Calculated properties

Formula & Symmetry & Case & Method & Remark & Result \\
\hline
nevskite (bismuth monoselenide) & P-3m1 & vanadium dopant on a bismuth site (site 1 of 3), 1 out of 18 & r²SCAN+rVV10 & doubtful: the moment doesn't fit the electron count, so bands are partly filled on this k-mesh & computed gap between filled and empty levels 0.000 eV \\
Mg2CdHgTe4 & P3m1 & indium dopant on a mercury site, 1 out of 4 & HSE & - & computed gap between filled and empty levels 0.000 eV \\
Y6RuI10 & P-1 & - & r²SCAN50 & - & computed gap between filled and empty levels 2.759 eV \\
Cd2Sn2AsSb3 & C2 & - & SG4 & - & computed gap between filled and empty levels 0.000 eV \\
ordered NbAs0.125P0.875 & P1 & neutral phosphorus vacancy defect (site 1 of 4), 32-atom host supercell & GGA-PBEsol & - & computed gap between filled and empty levels 0.000 eV \\
In5GaAs3Sb3 & P3m1 & neutral indium vacancy defect (site 4 of 5), 36-atom host supercell & r²SCAN & - & computed gap between filled and empty levels 0.000 eV \\
stannite-type copper cadmium tin selenide & - & palladium dopant on a copper site, doped with 10% palladium & HSE & - & computed gap between filled and empty levels 0.000 eV \\
Ag2ZnSiS4 & Pc & bismuth dopant on a sulfur site (site 4 of 4), 1 out of 16 & r²SCAN & - & computed gap between filled and empty levels 0.635 eV \\
Pb3SnSe4 & I4/mmm & neutral selenium vacancy defect (next to 5 Pb and 1 Sn), 32-atom host supercell & PBE0+SOC & - & computed gap between filled and empty levels 0.000 eV \\
SnSi7 & P2/m & P substituting for Si (site 5 of 7), 1 in 28 & r²SCAN & - & computed gap between filled and empty levels 0.000 eV \\
wolframite-type NiMoO4 & P2/c & Nb substituting for Mo, 1 in 4 & SOGGA11 & - & computed gap between filled and empty levels 0.000 eV \\
rhombohedral indium monoselenide & - & palladium dopant on a selenium site (site 1 of 2), doped with 25% palladium & LDA & - & computed gap between filled and empty levels 0.000 eV \\
chalcopyrite zinc tin arsenide & - & tellurium dopant on a zinc site, 1 out of 8 & HSE & doubtful: the moment doesn't fit the electron count, so bands are partly filled on this k-mesh & computed gap between filled and empty levels 0.000 eV; net spin moment of the cell 0.750 μB; largest spin moment on one atom 0.199 μB \\
ordered Si0.5Ge0.5 & R3 & neutral silicon vacancy defect (next to 2 Ge and 2 Si), 32-atom host supercell & LDA & - & computed gap between filled and empty levels 0.000 eV \\
BaSi2 & P4332 & Te substituting for Si, 1 in 16 & vdW-DF3-opt1 & - & computed gap between filled and empty levels 0.000 eV \\
SnGeSSe3 & P3m1 & neutral antisite germanium on the tin sublattice (next to 3 S and 3 Se), 36-atom host supercell & r²SCAN+rVV10 & - & computed gap between filled and empty levels 0.173 eV \\